Calculated properties

HSE06 gives the point defect Ag_i in ferroelectric orthorhombic HfO2 (remark: this charge state isn't settled) a distance from the Ag atom to its nearest neighbour, O (charge -5) of 2.20 Å.

ωB97X-D3(BJ) gives the reactant complex of the gas-phase ligand exchange WH2(O)F2 + SiH4 → WH3(O)F + SiH3F (singlet) a W-F distance (bond that the reaction breaks) of 1.88 Å, a W-F Mayer bond order (bond that the reaction breaks) of 0.91, a Si-H distance (bond that the reaction breaks) of 1.50 Å, a Si-H Mayer bond order (bond that the reaction breaks) of 0.82, a W-H distance (bond that the reaction forms) of 2.38 Å and a W-H Mayer bond order (bond that the reaction forms) of 0.11.

r2SCAN+rVV10 on rev-vdW-DF2 geometries predicts that an ordered monolayer of the alcohol C8H18O (R-OH → RO* + H*, R = octyl, H* on a surface anion) on bare tetragonal SrTiO3(001), SrO-ended (remark: this kind of calculation missed its lab check) has a packing density with the lowest energy per molecule (out of 3.3 and 4.95) of 3.30 molecules/nm².

RPBE//rev-vdW-DF2 gives Si3H8* → SiH3SiH2SiH2* + H* on Ni/Si-terminated NiSi(111) with 1.9 acac per nm² (1.54 nm² cell, acac: acetylacetonate) a reverse activation barrier from the separately adsorbed products of 1.31 eV and an energy of the transition state relative to the gas-phase reactant of 0.81 eV.